GeO2 (amorphous), reaction Ge-O + H2O → Ge-OH + H-O of one molecule with one Ge-O bond, one typical site, d(Ge–O) = 1.75 Å, ∠Ge–O–Ge = 122°, attacked Ge coordination 4 O, leaving O coordination 2 Ge, molecule not yet present / r2SCAN+rVV10 (remark: a learned potential made the glass) / QTAIM charge of the attacked Ge center 2.50 e / Bader charge on the leaving O atom -1.25 e